Within r2SCAN, Bi4Mo26Rb [P4/mmm] is found to have a shear elastic modulus of 54 GPa and a Young's modulus of elasticity of 138 GPa. Within r2SCAN, TaPd24Cu2Zn10Al11 [P-3m1] is found to have a shear elastic modulus of 35 GPa and a Young's modulus of elasticity of 98 GPa. CrB2O6 [P21] was studied in r2SCAN+rVV10, where its shear elastic modulus equals 41 GPa and its Young's modulus of elasticity equals 94 GPa. Within r2SCAN, ZnFe9 [R-3m] is found to have a shear elastic modulus of 55 GPa and a Young's modulus of elasticity of 148 GPa.